{"compound": "substitutional Si on the Ir site in amorphous Ir45Ta55", "system": "mean over sites", "method": "r²SCAN", "remark": "this method missed its lab check; a learned potential made the glass; only 1 site gave a value; sites were chosen for an easy hop of the host's atom", "activation energy of the vacancy hop relative to Ir's own (barrier difference less binding) [eV]": -0.39}